| Formula | System | Functional | Remark | Barrier to permeation (highest point of the easiest path through the glass, relative to the free gas) [eV] | Barrier to diffusion (highest point of the easiest path through the glass, relative to the lowest site) [eV] |
|---|---|---|---|---|---|
| normal-density amorphous SiO₂ generated by bond switching | one Kr atom, at the migration bottleneck of one glass model, inside a ring with 10 Si and 10 O members, centred 2.59 Å from the nearest atom before gas insertion, tightest contact 2.85 Å from guest Kr to host O | r2SCAN on r2SCAN+rVV10 geometries | the same calculation in r2SCAN+rVV10 missed its lab check on average over such films; the glass is a bond-switching model | 0.95 | 0.99 |